RbPrHP3O10 in P-1, No. 2 was studied in r²SCAN shifted to the HSE06 gap (remark: 4f levels left out), where its onset of direct absorption at 1 per μm equals 7.84 eV, its calculated onset above band gap equals 0.49 eV, its onset of direct absorption at 10 per μm equals 8.32 eV, its direct absorption at 589 nm equals 0.00 per μm and its efficiency of an ideal solar cell 0.5 μm thick by direct absorption equals 0.0 %.